DFT results

Compound, Case, Functional, Remark, Result
pristine Si–Co–Si trilayer-terminated CoSi2(111), "reaction BuSH → C4H8* + HS* + H* (in which further bonds part too; BuSH = butanethiol), 1.10 nm² supercell", RPBE//r2SCAN+rVV10, not checked against measurements; other bonds change too, reaction energy from the separated reactants to the adsorbed products -0.31 eV
Al substituting for Ni at the Σ5 (210)[001] symmetric tilt grain boundary in fluorite NiSi2, "substituting for Ni on the boundary plane, one solute atom per 1.30 nm²", r2SCAN meta-GGA, not checked against measurements, E_seg relative to a substitutional site in bulk NiSi2 (negative if bound) -1.32 eV